rhombohedral Zr2TiVN4 (#166) (compare: mixture) was studied in DFT-PBEsol, where its GGA-PBEsol atomic volume equals 10.37 A^3/atom, its PBEsol formation energy equals -1.676 eV/atom and its largest magnetic moment on any atom in GGA-PBEsol equals 0.82 μ_B.

the (010) triclinic Bi3VO7 surface (#2) was studied in DFT-r2SCAN (remark: perhaps lowered by a distortion), where its specific surface energy equals 0.41 J m-2.

Within r2SCAN+rVV10, rhombohedral Sn2AsTe (#166) is found to have a formation energy of -0.09 eV/atom.

CaIrGe (P4/nmm) was studied in DFT-r2SCAN, where its formation energy equals -0.73 eV/atom.